Simulation summary

Calculations on orthorhombic Ga9Ni4Ti11 (Cmmm) with DFT-r2SCAN yield a nearest neighbours (Ti–Ni) of 2.47 Å, a nearest neighbours (Ni–Ga) of 2.56 Å and a nearest neighbours (Ti–Ga) of 2.73 Å. Calculations on tetragonal IrCuAgF6 (P42nm) with DFT-r2SCAN yield a nearest neighbours (Ir–F) of 1.98 Å, a nearest neighbours (Cu–F) of 2.02 Å and a nearest neighbours (Ag–F) of 2.26 Å. Calculations on Mg3Ag3Zn2 (Immm) with DFT-r2SCAN yield a nearest neighbours (Ag–Zn) of 2.68 Å and a nearest neighbours (Mg–Ag) of 2.81 Å. With DFT-r2SCAN, we obtain for Eu3Pd4As4 (Pmmm) a nearest neighbours (Pd–As) of 2.44 Å, a nearest neighbours (Eu–As) of 3.18 Å and a nearest neighbours (Eu–Pd) of 3.19 Å.